Relaxed structures from a DFT study of the reaction CuCl* → Cu* + Cl* on Al-terminated θ-CuAl2(001) precovered with 19.2 H per nm²

They can include metastable forms and reference structures, such as a clean host or a free molecule. Learned potentials proposed many of the starting structures, and made any amorphous part.

A slab (Al64Cu24H28), relaxed in rev-vdW-DF2 with the first 48 atoms held:
116
Lattice="12.0884 0 0 0 12.0884 0 0 0 22.5" pbc="T T F"
Al 3.979 0.957 6
Al 10.023 0.957 6
Al 0.957 2.065 6
Al 7.001 2.065 6
Al 5.088 3.979 6
Al 11.132 3.979 6
Al 2.065 5.088 6
Al 8.11 5.088 6
Al 3.979 7.001 6
Al 10.023 7.001 6
Al 0.957 8.11 6
Al 7.001 8.11 6
Al 5.088 10.023 6
Al 11.132 10.023 6
Al 2.065 11.132 6
Al 8.11 11.132 6
Cu 0 0 7.218
Cu 6.044 0 7.218
Cu 3.022 3.022 7.218
Cu 9.066 3.022 7.218
Cu 0 6.044 7.218
Cu 6.044 6.044 7.218
Cu 3.022 9.066 7.218
Cu 9.066 9.066 7.218
Al 2.065 0.957 8.435
Al 8.11 0.957 8.435
Al 5.088 2.065 8.435
Al 11.132 2.065 8.435
Al 0.957 3.979 8.435
Al 7.001 3.979 8.435
Al 3.979 5.088 8.435
Al 10.023 5.088 8.435
Al 2.065 7.001 8.435
Al 8.11 7.001 8.435
Al 5.088 8.11 8.435
Al 11.132 8.11 8.435
Al 0.957 10.023 8.435
Al 7.001 10.023 8.435
Al 3.979 11.132 8.435
Al 10.023 11.132 8.435
Cu 0 0 9.653
Cu 6.044 0 9.653
Cu 3.022 3.022 9.653
Cu 9.066 3.022 9.653
Cu 0 6.044 9.653
Cu 6.044 6.044 9.653
Cu 3.022 9.066 9.653
Cu 9.066 9.066 9.653
Al 11.089 4.003 10.707
Al 10.094 7.064 10.715
Al 7.012 2.036 10.916
Al 5.059 4 10.932
Al 1.916 4.889 10.94
Al 0.978 8.094 10.895
Al 11.103 10.043 10.907
Al 7.891 10.927 10.942
Al 10.216 1.121 10.957
Al 4.234 1.21 10.971
Al 1.234 1.786 10.97
Al 7.816 4.791 10.964
Al 4.196 7.212 10.961
Al 7.2 7.881 10.968
Al 4.832 10.275 10.971
Al 1.825 10.889 10.977
H 3.019 0.009 11.176
H 6.033 9.082 11.195
H 3.036 6.061 11.3
H 9.046 12.08 11.29
H 0.07 2.953 11.411
H 9.059 5.958 11.533
Cu 0.03 6.038 12.145
Cu 6.04 0.014 12.21
Cu 3.043 3.016 12.225
Cu 9.05 3 12.185
Cu 6.055 6.023 12.239
Cu 3.001 9.057 12.223
Cu 9.062 9.061 12.186
Cu 12.081 12.056 12.234
Al 10.052 5.092 12.961
Al 11.141 8.109 12.958
Al 7.838 1.217 13.508
Al 10.851 1.811 13.537
Al 1.204 4.229 13.521
Al 4.255 4.798 13.529
Al 1.834 7.234 13.542
H 6.047 9.055 13.543
Al 7.255 10.3 13.538
H 9.04 12.076 13.544
H 3.043 0.017 13.572
Al 1.804 1.2 13.571
Al 4.824 1.786 13.586
H 6.042 3.002 13.602
H 12.023 3.069 13.639
Al 7.243 4.213 13.615
H 3.038 6.015 13.56
Al 7.863 7.292 13.562
Al 4.818 7.834 13.553
Al 1.222 10.275 13.572
Al 4.23 10.865 13.559
Al 10.268 10.88 13.556
H 9.139 6.104 13.947
H 12.085 9.051 13.978
H 10.452 1.488 15.046
H 7.492 1.58 15.022
H 4.604 4.451 15.046
H 1.497 4.65 15.03
H 7.623 10.638 15.047
H 4.471 1.427 15.095
H 1.44 1.59 15.071
H 7.628 4.54 15.123
H 1.48 7.536 15.064
H 4.46 7.489 15.065
H 7.53 7.679 15.072
H 4.622 10.502 15.058
H 10.565 10.55 15.086
H 1.624 10.67 15.065
